First-principles data

| Formula | Symmetry | Functional | Remark | Energy relative to the composition-weighted average of Al2Ga2STe5 and Al2Ga2SeTe5 in their Cm forms [meV/atom] |
|---|---|---|---|---|
| Al4Ga4SeSTe10 | P1 | LDA | doubtful: it includes the strain energy of another functional's geometry | -0.103 |